First-principles data

amorphous InGaZnO4 generated with a cooling rate of 3 K/ps, Ga atom (bonded to 4 O; 3.54 Å from the defect) at an O vacancy holding one H (charge +1; as H on metal; the missing O was bonded to 1 In, 1 Ga and 2 Zn; nearest metals Ga at 1.9 Å, Zn at 2.1 Å, Zn at 2.5 Å, In at 2.6 Å and Ga at 3.5 Å) / DFT-r2SCAN (remark: not checked against measurements; a learned potential made the glass; without the cell's charged background, about 0.2 eV higher per unit of positive charge; with the core hole its sign may differ) / Ga 1s binding energy shift in the initial-state approximation, relative to the Ga mean in the pristine film -0.10 eV / initial-state Ga 1s core-level shift (CLS) from the same atom's binding energy in the pristine structure 0.18 eV